Q: What does r2SCAN give for cubic RbPbCl₃ (pressure: 0.5 GPa)?
A: The unit-cell edge length a is 5.611 Å, the crystal density is 3.750 g/cm^3, the average nearest-neighbour interatomic distance is 3.038 Å, the shortest Cl–X distance (X in the first shell) is 2.806 Å, the distance from chlorine to the furthest atom in its first coordination sphere is 2.806 Å and the ΔV/V is -1.919 %.

Task: estimate the PBE+U result for Sr₂MnCu₂O₅ in Cmmm, #65.
Answer: unit-cell edge length a 4.038 Å, unit-cell edge length b 19.97 Å and c-axis length 3.516 Å

Q: What does PBE give for GeSiN₂O in Cc, #9 ((001)-plane biaxial strain: +3%)?
A: The unit-cell edge length a is 9.487 Å, the unit-cell edge length b is 5.855 Å, the c-axis length is 4.987 Å, the crystal density is 3.471 g/cm^3, the average nearest-neighbour interatomic distance is 1.722 Å and the shortest O–X distance (X in the first shell) is 1.650 Å.

Q: What does PBE give for MgCu₃S₄ in P4mm, #99 (pressure: 4 GPa)?
A: The unit-cell edge length a is 6.292 Å, the c-axis length is 3.494 Å, the crystal density is 4.120 g/cm^3, the average nearest-neighbour interatomic distance is 2.333 Å, the shortest S–X distance (X in the first shell) is 2.278 Å and the distance from sulfur to the furthest atom in its first coordination sphere is 2.295 Å.

Task: estimate the PBEsol result for CdZnV₂S₇ in C2, #5.
Answer: unit-cell edge length a 7.046 Å, unit-cell edge length b 11.64 Å, c-axis length 6.146 Å, crystal density 3.381 g/cm^3, average nearest-neighbour interatomic distance 2.184 Å and angle β between the conventional lattice vectors a and c 100.8 °

Q: What does r2SCAN give for ZrWMo4N6 in P3m1 (+1.5% uniaxial strain along [1-100])?
A: The unit-cell edge length a is 2.915 Å, the c-axis length is 17.20 Å, the crystal density is 9.842 g/cm^3, the average nearest-neighbour interatomic distance is 2.179 Å, the shortest N–X distance (X in the first shell) is 2.158 Å and the distance from nitrogen to the furthest atom in its first coordination sphere is 2.305 Å.

Task: estimate the PBE+D3(BJ) result for WMoS₃Se in P3m1, #156.
Answer: unit-cell edge length a 3.182 Å, c-axis length 12.25 Å, crystal density 7.030 g/cm^3, average nearest-neighbour interatomic distance 2.426 Å, shortest S–X distance (X in the first shell) 2.406 Å and distance from sulfur to the furthest atom in its first coordination sphere 2.407 Å

Q: What does PBEsol give for K₂CuGaF₆ in Fm3̄m, #225 (pressure: 3 GPa)?
A: The unit-cell edge length a is 8.063 Å, the crystal density is 4.125 g/cm^3 and the average distance from the F site to its 2 nearest neighbors is 2.016 Å.

Q: What does PBE give for Li₂Al₂SiGe₃O₁₂ in P1, #1 (+1.6% axial strain in the [100] direction)?
A: The unit-cell edge length a is 5.523 Å, the unit-cell edge length b is 6.498 Å, the c-axis length is 6.554 Å, the crystal density is 3.867 g/cm^3, the average nearest-neighbour interatomic distance is 1.765 Å and the shortest Ge–X distance (X in the first shell) is 1.715 Å.

Q: What does PBEsol give for TiNbCu3 in I4mm?
A: The unit-cell edge length a is 3.075 Å, the c-axis length is 14.44 Å, the crystal density is 8.062 g/cm^3, the average nearest-neighbour interatomic distance is 2.553 Å, the shortest Cu–X distance (X in the first shell) is 2.493 Å and the distance from copper to the furthest atom in its first coordination sphere is 3.232 Å.

Q: What does PBEsol give for Ti₃PtSi₄ in Pm, #6 (+2% axial strain in the [001] direction)?
A: The unit-cell edge length a is 4.896 Å, the unit-cell edge length b is 3.689 Å, the c-axis length is 6.457 Å, the crystal density is 6.425 g/cm^3, the average nearest-neighbour interatomic distance is 2.457 Å and the shortest Ti–X distance (X in the first shell) is 2.486 Å.

Task: estimate the PBEsol result for SnSi₂O₆ in C2, #5 ((001)-plane biaxial strain: +0.8%).
Answer: unit-cell edge length a 9.272 Å, unit-cell edge length b 4.909 Å, c-axis length 5.670 Å, crystal density 3.487 g/cm^3, average nearest-neighbour interatomic distance 1.663 Å and shortest Si–X distance (X in the first shell) 1.624 Å